DFT results

| Compound | Case | Theory | Remark | Result |
|---|---|---|---|---|
| CH₃OH* → CH₂OH* + H* on acac-precovered Ir(211) (1.6 acac/nm²) | 1.82 nm² cell, acac: acetylacetonate | RPBE//rev-vdW-DF2 | the layer has a lower arrangement that the search missed; the layer rearranges into a higher form than its reference, and a lower one may exist; the search may have missed a lower arrangement of the layer; any barrier to entering the layer is left out | E_TS − E(gas-phase reactant) 0.14 eV |
| (CH₃)₃CNH₂* → CH₃C(CH₂)(CH₃)NH₂* + H* on acac-precovered Ru(0001) (2.5 acac/nm²) | 1.59 nm² cell, acac: acetylacetonate | optB88-vdW//rev-vdW-DF2 | the same calculation in rev-vdW-DF2 missed its lab check on clean surfaces' barriers; any barrier to entering the layer is left out | E_TS − E(gas-phase reactant) -0.66 eV |
| reaction MoHCp(CO)3* → MoH(cyclo[CCHCHCHCH])(CO)3* + H* on Mo(110) precovered with 11.4 H per nm² | 1.75 nm² surface supercell | r²SCAN+rVV10//rev-vdW-DF2 | the same calculation in rev-vdW-DF2 missed its lab check on clean surfaces' barriers; the barrier may be far too high, as the path may not begin at the reactant's lowest pose | E_TS − E(gas-phase reactant) -3.09 eV |
| the reaction Rh(acac)3* → Rh(CH3C(O)CHC(CH2)O)(acac)2* + H* on Rh(211) precovered with 10.1 H per nm² | 1.78 nm² cell, acac: acetylacetonate | RPBE//rev-vdW-DF2 | any barrier to entering the layer is left out | E_TS − E(gas-phase reactant) 1.73 eV |
| elementary step SiH₃N(CH₃)₂* → N(CH₃)₂* + SiH₃* over the Co/Si termination of CoSi(100) after deposition of 20.5 Co atoms per nm² | 1.17 nm² surface supercell | optB88-vdW//rev-vdW-DF2 | the same calculation in rev-vdW-DF2 missed its lab check on clean surfaces' barriers; only an estimate, as no saddle converged; a reactant or product has no intact minimum | E_TS − E(gas-phase reactant) -1.72 eV; ΔΔE_TS (covered − clean, each vs. gas phase) -0.77 eV |
| dissociation of adsorbed WO₂Cl₂ into adsorbed WOCl₂ and O on H-covered, Si-terminated tetragonal WSi₂(112) (7.2 H nm⁻²) | 1.24 nm² surface supercell | r²SCAN+rVV10//rev-vdW-DF2 | the same calculation in rev-vdW-DF2 missed its lab check on clean surfaces' barriers | E_TS − E(gas-phase reactant) -2.14 eV; ΔΔE_TS (covered − clean, each vs. gas phase) 0.02 eV |
| reaction Si₂Cl₆* → 2 SiCl₃* on Si-terminated NbSi₂(101̄2) precovered with 7.8 Cl per nm² | 1.53 nm² surface supercell | optB88-vdW//rev-vdW-DF2 | the same calculation in rev-vdW-DF2 missed its lab check on clean surfaces' barriers; the surface itself rearranges; counts from the reactant's rearranged layer; the top may be too high, as its layer is in a higher form than the reactant's; only an estimate, as no saddle converged | E_TS − E(gas-phase reactant) 3.50 eV |
| dissociation of adsorbed HCl into adsorbed Cl and H on Si-terminated PtSi(011) (lattice axes ordered b < a < c) precovered with 10.1 F per nm² | 1.58 nm² surface supercell | optB88-vdW//rev-vdW-DF2 | the same calculation in rev-vdW-DF2 missed its lab check on clean surfaces' barriers; the layer has a lower arrangement that the search missed; the barrier may be far too high, as the path may not begin at the reactant's lowest pose; the surface itself rearranges; counts from the reactant's rearranged layer; the top may be too high, as its layer is in a higher form than the reactant's; may include a further rebuilding of the surface; the saddle is mainly another motion than the bond's breaking | E_TS − E(gas-phase reactant) 0.36 eV; ΔΔE_TS (covered − clean, each vs. gas phase) 0.46 eV |